Calculated properties

| Crystal | Symmetry | Case | Functional | Mean Nb 3d5/2 core-level binding energy from core-hole calculations [eV] | Site-to-site spread in Nb 3d5/2 binding energy (max − min) [eV] |
|---|---|---|---|---|---|
| Ta2Nb3 | No. 69 | element: Nb | r2SCAN, with a core hole | 202.26 | 0.02 |